At the PBE+D3(BJ) level, antimony trisulfide (space group R-3m, #166) (-0.5% biaxial strain parallel to (0001)) shows an energy difference ΔE with respect to the unstrained lattice of 0.402 meV per atom and a direction-averaged in-plane stress σ<sub>ip</sub> (positive for tension) of -0.554 GPa.